Computed values

Q: What does HSE06 give for CaRhP(001) in P2_13 (9.2 Å film)?
A: The work function is 3.9 eV.

Task: estimate the HSE06 result for a substitutional Nb impurity at the Mo site in Ta2WMo in F-43m (1 in 8).
Answer: substitution energy 0.1 eV

Task: estimate the r2SCAN result for a substitutional Ta impurity at the Zr site (site 2 of 5) in Hf3Zr5N8 in P3m1 (6.67% Ta).
Answer: density of states within about 0.4 eV of the Fermi level 0.258 states/eV per atom

Q: What does PBEsol+DMFT give for CoNi3 in R-3m?
A: The largest lasting moment of a d shell in the paramagnet is 0.983 μB, the largest instantaneous moment of a d shell is 1.672 μB and the mass enhancement of the quasiparticles is 2.325.

Task: estimate the PBEsol result for a neutral missing Si atom in Hf3SiC in Cmcm (30-atom cell).
Answer: density of states within about 0.4 eV of the Fermi level 0.595 states/eV per atom

Q: What does r2SCAN give for a substitutional Mo impurity at the Zr site in Hf2ZrFe9 in R-3m (1 in 4)?
A: The lattice constant a is 4.930 Å, the lattice constant c is 23.85 Å, the mean distance from the doped site to its 20 nearest neighbours is 3.077 Å and the change in volume per atom is -0.729 %.

Q: What does PET-OMat-S (machine-learned potential) give for Mn substituting for Bi (11-fold site) in Au4AgIn3Bi2 in P3m1 (1 in 6)?
A: The substitution energy is 0.2 eV.

Q: What does r2SCAN+D3(BJ) give for a substitutional Pb impurity at the In site (site 2 of 5) in In5GaSe6 in P3m1 (1 in 20) (remark: doubtful: the moment doesn't fit the electron count, so bands are partly filled on this k-mesh)?
A: The net spin moment of the cell is 0.778 μB and the largest spin moment on one atom is 0.120 μB.

Q: What does PET-OMat-S (machine-learned potential) give for Ag4Hg2SiGeS2Te6 in Cm?
A: The transverse speed of sound in a polycrystal is 1.375 km/s and the elastic Debye temperature is 146.1 K.

Q: What does r2SCAN+D3(BJ)-ATM give for Lu4Hf3O12(110) in P-1 (7.8 Å film)?
A: The computed band gap is 4.2 eV.

Task: estimate the r2SCAN+SOC result for a substitutional La impurity at the Sr site (site 2 of 2) in Sr2ZnAl3 in Cm (1 in 8).
Answer: density of states within about 0.4 eV of the Fermi level 0.359 states/eV per atom

Q: What does LDA give for zirconium disulphide(001) in Fd-3m (10.3 Å film)?
A: The electron affinity is 5.5 eV.

Q: What does LDA give for CuInGe2O6 in R3?
A: The density of states within about 0.4 eV of the Fermi level is 0.686 states/eV per atom.

Q: What does r2SCAN+D3(BJ)-ATM give for YZr4N4(001) in I4/m (6.8 Å film)?
A: The density of states within about 0.2 eV of the Fermi level is 0.350 states/eV per atom.

Q: What does r2SCAN+SOC give for a substitutional vanadium dopant in fcc palladium (1 in 27)?
A: The substitution energy is -1.8 eV.

Q: What does PBEsol give for a neutral interstitial C atom in Sc2Hf2N3 in P-1 (28-atom cell, from the pure elements)?
A: The formation energy is -1.7 eV.

Task: estimate the r2SCAN+D3(BJ)-ATM+SOC result for Ta2RuPt(100) in I4/mmm (4.0 Å film).
Answer: surface energy 3.0 J/m²

Q: What does LDA give for Co2Ni7(11-20) in P-31m (8.5 Å film) (remark: doubtful: it includes the strain energy of another functional's geometry)?
A: The surface energy is 3.2 J/m².

Q: What does MVS give for beta-YDS?
A: The computed widest gap near the Fermi level is 5.853 eV and the computed gap between filled and empty levels is 5.853 eV.

Q: What does PBEsol give for Ga2V2O7(010) in C2/m (12.8 Å film)?
A: The work function is 4.7 eV.

Q: What does BEEF-vdW give for BaSrAu4(100) in Immm (4.7 Å film) (remark: doubtful)?
A: The work function is 3.9 eV.

Q: What does PBEsol give for the (110) surface of CoFe in Pm-3m (5.9 Å film)?
A: The density of states within about 0.2 eV of the Fermi level is 0.735 states/eV per atom, the spin polarisation near the Fermi level is -61.77 %, the largest spin moment on one atom is 2.834 μB, the magnetocrystalline anisotropy (positive for an easy axis) is 0.008 meV/atom, the magnetocrystalline anisotropy per area of the film (positive for an easy axis) is 0.072 mJ/m² and the orbital moment of the most magnetic element is 0.058 μB.

Q: What does WC give for Be2SeTe(110) in I-42d (7.6 Å film) (remark: doubtful: it includes the strain energy of another functional's geometry)?
A: The surface energy is 0.7 J/m².

Task: estimate the vdW-DF3-opt2 result for a neutral missing Cu atom (next to 6 Cu and 6 Si) in Cu3Si2 in R-3m (35-atom cell, Si-rich) (remark: doubtful: it includes the strain energy of another functional's geometry).
Answer: formation energy 0.5 eV

Task: estimate the r2SCAN result for Fe3Pt(100) in I4/mmm (7.3 Å film).
Answer: work function 4.4 eV

Task: estimate the LDA result for tantalum(II) oxide in Pm-3m.
Answer: density of states within about 0.2 eV of the Fermi level 0.316 states/eV per atom

Task: estimate the HSE06 result for Nb4AuAlC2(11-20) in P-6m2 (7.8 Å film) (remark: doubtful: it includes the strain energy of another functional's geometry).
Answer: surface energy 2.7 J/m²

Q: What does PET-OMat-S (machine-learned potential) give for NaLa2TlSe3S in Pm?
A: The transverse speed of sound in a polycrystal is 1.859 km/s and the elastic Debye temperature is 197.1 K.

Q: What does r2SCAN give for a neutral missing Ta atom (site 1 of 2) in Ta2WSe2Te4 in P3m1 (36-atom cell, from the pure elements) (remark: doubtful: it includes the strain energy of another functional's geometry)?
A: The formation energy is 1.7 eV.

Task: estimate the PBEsol+DMFT result for a neutral missing La atom in LaPd2O4 in I4_1/a (28-atom cell).
Answer: largest lasting moment of a d shell in the paramagnet 0.474 μB and largest instantaneous moment of a d shell 1.258 μB

Task: estimate the r2SCAN+SOC result for Cs2TlCl5(100) in I4mm (11.6 Å film) (remark: doubtful: it includes the strain energy of another functional's geometry).
Answer: surface energy 0.1 J/m²

Q: What does r2SCAN give for BaAuBiSe3 in P2_1/m (remark: doubtful: it includes the strain energy of another functional's geometry)?
A: The formation energy is -0.9 eV per atom.